formula, case, functional, remark, shift in the O K-edge absorption threshold with respect to the same atom without the defect [eV], E_centroid(with defect) − E_centroid(without defect) for the same atom's O K-edge absorption [eV]
amorphous Ga-Zn oxide (Ga:Zn = 1:5), "O atom (neighbours Ga at 1.87 Å (which has 4 O), Zn at 1.96 Å (4 O), Zn at 2.02 Å (3 O), Zn at 2.26 Å (4 O); 2.62 Å from the defect) at an O vacancy (charge 0; the missing O was bonded to 1 Ga and 2 Zn; nearest metals Ga at 1.5 Å, Zn at 1.5 Å, Zn at 1.8 Å, Ga at 3.1 Å and Zn at 3.2 Å)", r²SCAN with half a core hole, such values missed their lab check; a learned potential made the glass, -0.20, -0.18